Within DFT-PBEsol, RhCu (space group Cmmm) is found to have a theoretical density of 10.69 g/cm3, a mean nearest-neighbour distance of 2.550 Å, a cell parameter a of 2.672 Å, a cell length b of 4.455 Å, a lattice parameter c of 4.343 Å and a Rh-site bond length averaged over the 14 nearest neighbours of 2.741 Å.
Within DFT-PBE, Pb2GeSn (space group P3m1) is found to have a theoretical density of 6.847 g/cm3, a mean nearest-neighbour distance of 2.835 Å, a cell parameter a of 4.670 Å, a lattice parameter c of 15.55 Å and a Pb-site bond length averaged over the 4 nearest neighbours of 2.904 Å.